Calculated properties

## a free-standing (001) film of 4 cation layers cut from polar orthorhombic (Pca21) Hf0.5Zr0.5O2, polar axis c, Hf and Zr in alternate planes, with 2 H2O taken up on each face and 1 × (H⁺ taken off on the positive face and H⁺ added on the negative face) per 26 Å² cell
one-shot HSE06 on r²SCAN+rVV10 orbitals and geometries results
remark: not checked against measurements; rough, as the bare film leaves this phase
cumulative H2O adsorption energy per cell on the initially bare film (negative if energetically favoured): -4.830 eV

## freestanding ZrO2 membrane with (100) faces and 8 cation layers, derived from the tetragonal P42/nmc polymorph, orientation given for a 3.6 × 3.6 × 5.2 Å bulk cell, top and bottom each with 3 × (O exchanged for 2 F) per 37 Å²
PBEsol on r²SCAN+rVV10 geometries results
remark: not checked against measurements; it may have no barrier to the lower form; rough, as the bare film leaves this phase; only metastable
E_sub per substitution of 2 F for one O on the pristine slab, using HF and producing H2O (negative when energetically favoured): -1.516 eV

## a free-standing (001) film of 6 cation layers cut from polar orthorhombic (Pca21) HfO2, polar axis c, with 1 HF taken up on each face per 26 Å² cell, faces named by its polarization as cut
one-shot HSE06 on r²SCAN+rVV10 orbitals and geometries results
remark: not checked against measurements; the film left that phase as it relaxed, and what it became depends on the search; rough, as the bare film leaves this phase
energy of adsorption on the initially bare film, per HF (negative when energetically favoured): -1.935 eV